First-principles data

## Nb5S2 (P-1), neutral C interstitial, 28-atom cell
TASK results
density of states N(E) averaged over approximately E_F ± 0.4 eV: 0.614 states/eV per atom

## yttrium disilicide (P6/mmm), Sn dopant on a Si site, on 1 of 16 sublattice sites
r²SCAN results
lattice constant a: 4.132 Å
length of lattice vector c: 4.004 Å
average distance from the impurity site to the 3 nearest atoms: 2.576 Å
volumetric strain based on volume per atom: 3.111 %

## Zr2TiSe3Te3 (Cm)
r²SCAN+D3(BJ) results
lattice constant a: 14.38 Å
b-axis lattice constant: 3.808 Å
length of lattice vector c: 9.434 Å

## Zr5Sn3P (P63/mcm), As substituting for P, 1 in 4
SG4 results
density of states N(E) averaged over approximately E_F ± 0.4 eV: 0.524 states/eV per atom

## Ag3HfS4 (P-43m), Zr dopant on a Hf site, on 1 of 4 sublattice sites
r²SCAN results
lattice constant a: 6.106 Å
average distance from the impurity site to the 4 nearest atoms: 2.419 Å
volumetric strain based on volume per atom: -0.102 %

## Ni2AgCuBa2F12 (C2)
GGA-PBEsol results
remark: doubtful
largest single-site spin moment (m_max): 1.631 Bohr magnetons

## FeSc5(100) surface (C2/m), 15.3-Å-thick slab
r²SCAN+rVV10 results
surface energy: 1.24 J m-2

## PdFr2As (Amm2)
GGA-PBEsol results
V/N: 36.7 Å^3/atom